Simulation summary

compound	system	theory	remark	outward kinetic energy of the emitted oxygen atom far from the surface, estimated for a recoil of 13.66 eV [eV]	outward kinetic energy of the emitted oxygen atom far from the surface, estimated for a recoil of 14.41 eV [eV]
unterminated α-Al2O3(1-102)	recoil ejection of O from the surface, O atom 0.92 Å below the topmost atom, with 4 O-Al bonds to the surface, recoil along the outward surface normal, 1.22 nm² cell, 0 K	r²SCAN molecular dynamics	not checked against measurements	0.02	1.16